Crystal; Space group; Case; Theory; Remark; Result
ordered Hf0.5Zr0.5O2; Pc; nitrogen interstitial defect (N(i)), polar orthorhombic phase, Hf and Zr in alternate (001) planes, charge +3, atom: N with 3 O at 1.43 Å, 2 Hf at 2.26 to 2.38 Å and 1 Zr at 2.93 Å, part of the defect; PBEsol ΔSCF on r2SCAN geometries; such values missed their lab check; N 1s binding energy minus that of nitrogen substituting for oxygen in charge state -1 9.17 eV
wurtzite Al0.75Sc0.25N alloyed with Y at 8.33% of the cation sites; -; (0001) film, 0% biaxial strain, Al32Sc12Y4N48 SQS cell, homogeneous polarization switching via the h-BN-like structure; PBEsol; not checked against measurements; "ferroelectric switching energy barrier 230.3 meV per formula unit; ΔE between final and initial polarization states, E_final − E_initial, with dopants kept on their original sites 12.7 meV per formula unit"
wurtzite AlN with 12.5% Zn and 12.5% Hf on the cation sublattice; -; zero stress, one Al36Zn6Hf6N48 SQS supercell, coherent switching path through the planar layered-hexagonal structure; r2SCAN+rVV10; -; "mean anion shift relative to the cation sublattice 1.129 Å; effective anion charge averaged over the switching path -2.98 e"
a free-standing (010) film of 6 cation layers cut from polar orthorhombic (Pca21) ZrO2; -; polar axis c, with 2 × (O replaced by 2 F) on each face per 27 Å² cell; one-shot HSE06 on r2SCAN+rVV10 orbitals and geometries; "not checked against measurements; it may have no barrier to the lower form; only metastable; the k-mesh can miss a band edge"; "χ (from bulk CBM, face with higher E_vac) 4.88 eV; electron affinity from the bulk CBM at the surface with the lower vacuum level 3.07 eV"
reaction Ru(C2H5)Cp(CO)2* → RuCp(CO)2* + C2H5* on Ru(0001) precovered with 7.5 H per nm²; -; periodic surface cell of 1.59 square nanometres; optB88-vdW//rev-vdW-DF2; the same calculation in rev-vdW-DF2 missed its lab check on clean surfaces' barriers; "Ea from the adsorbed reactant 0.67 eV; transition-state energy referenced to the vapour-phase reactant -1.77 eV; transition-state destabilization relative to the clean surface, both energies referenced to the gas (positive = less stable) 0.38 eV"
Pca2₁ HfO2 with 6.25% Ti on the cation sites; -; (001) epitaxial film, biaxial strain of -1%, alloy modelled by one Hf30Ti2O64 SQS, spatially uniform switching where the spacer layers turn polar and the polar layers turn into spacers; r2SCAN+rVV10; "this method missed its lab check; real films switch at far lower fields"; "homogeneous-switching coercive field from the path's steepest slope, forward 19.0 MV/cm; backward intrinsic coercive field (maximum-slope estimate from the switching path) 19.0 MV/cm"
amorphous HfO2 with 6.7 OH per nm²; -; "reaction O-H* + HfCp(NMe2)3 → O-Hf(C5H5)(NMe2)2* + HNMe2 (HfCp(NMe2)3 = (cyclopentadienyl)tris(dimethylamido)hafnium) at a full inhibitor layer of trichloro(propyl)silane (bound by Si(nPr)Cl3 + H* → SiC3H7Cl2* + HCl; 2.5 per nm²), 1.19 nm² cell, gas at 10 Pa"; transition-state theory on ωB97M-V//r2SCAN+rVV10; "not checked against measurements; a higher saddle may lie on the way; a spectator ligand has slipped on or left its metal; an unconfirmed saddle; one patch of a glass that a learned potential made; with estimated vibrations"; "log10(net TOF / s⁻¹) at 150 °C, without competing reactions -29.0; log10(net TOF / s⁻¹) at 250 °C, without competing reactions -24.9; log10(net TOF / s⁻¹) at 350 °C, without competing reactions -22.0"
amorphous In-Zn-O with In:Zn = 1:3; -; nearest metal to an H on metal at an O vacancy holding two H (charge +2); r2SCAN ΔSCF; "not checked against measurements; a learned potential made the glass"; Zn 2p XPS BE shift variability between sites where the probed atom is Zn (1 SD, n = 4) 0.29 eV
anatase TiO2 with 3 Zr for Ti in 8 formula units; -; one quasi-random cell, stress-free, space group P2, the ideal anatase cell's axes a ≤ b, single domain at 0 K and fixed strain; LDA; the same calculation in r2SCAN+rVV10 missed its lab check; "mean static relative permittivity 66.3; static κ along the a axis 88.4; total (electronic + ionic) dielectric constant along b 88.4; c-axis static κ 22.3"
amorphous SiO2 with 4.1 OH per nm²; -; "reaction O-H* + Ru(PhEt)(Et-chd) → O-Ru(PhEt)(Et-chd·H)* (Ru(PhEt)(Et-chd) = (1-ethyl-1,4-cyclohexadiene)(ethylbenzene)ruthenium) at a full inhibitor layer of bis(dimethylamino)dimethylsilane (bound by SiMe2(NMe2)2 + H* → SiC4H12N* + C2H7N; 2.1 per nm²), less one molecule per cell,, 1.45 nm² cell"; HSE06-D3(BJ)//r2SCAN+rVV10; "not checked against measurements; one patch of a glass that a learned potential made; the reference layer relaxed to a lower form; the slab has a lower form"; E(adsorbed products) − E(separated reactants) 0.05 eV
gaseous Ni(NMe2)⁻; -; triplet, anion of: (dimethylamido)nickel; ωB97X-D3(BJ); a ground state's spin is unsure; Ni–N separation 1.865 Å
aluminum nitride; -; silver interstitial defect (Ag(i)); DD-RSH-CAM; -; "shortest Ag–N bond length, q = +3 2.19 Å; shortest Ag–N bond length, q = +2 2.06 Å; shortest Ag–N bond length, q = +1 2.05 Å; shortest Ag–N bond length, q = 0 2.08 Å; shortest Ag–N bond length, q = -1 2.05 Å"
SrNi2Ge; P6_3/mmc; (11-20) surface orientation, in-plane transport direction orthogonal to [1-100], no grain boundaries, purely diffuse surface scattering; r2SCAN + a Boltzmann size-effect model; "not checked against measurements; its bulk resistivity comes from a calculation that missed its lab check"; "electrical resistivity as a 5 nm thin film at 295 K 251 micro-ohm cm; electrical resistivity as a 10 nm thin film at 295 K 172 micro-ohm cm; electrical resistivity as a 20 nm thin film at 295 K 131 micro-ohm cm"
diamond (carbon); -; substitutional nitrogen dopant (N(C)), in the q = -1 charge state; r2SCAN; -; N displacement from the ideal lattice site 0.36 Å
OH-terminated β-Ga2O3(010) (5.8 terminal and 5.8 bridging groups per nm²) after exchange of 5.8 OH groups per nm² for fluorine; -; reaction OH(surface) + HF(g) → F(surface) + H2O(g), in-plane supercell area: 1.37 nm2; HSE06//r2SCAN+rVV10; not checked against measurements; "ΔEr averaged over coverage from 0 to this value -0.32 eV; mean ΔE_rxn from 2.9 nm⁻² up to this coverage -0.21 eV"
non-crystalline InGaZnO4 carrying 6.9 OH per nm² of surface; -; "N atom (in C2H7InNO; bonded to 2 C and In, and to Ga of the surface) of the adsorbed product of the step O-In(NMe2)2* + H2O → O-In(NMe2)(OH)* + HNMe2 (earlier: In(NMe2)3 monomer binds at O-H and loses NMe2 as HNMe2), surface coverage 0.86 nm⁻²"; r2SCAN ΔSCF on r2SCAN+rVV10 geometries; "its lab check passed, but had no case like this; one small patch, and a learned potential made the glass; the surface is metastable, as it has a lower form; the product may have lower forms"; N 1s BE (vs. E_vac of the adsorbate-free surface, one-point calibration to experiment) 403.77 eV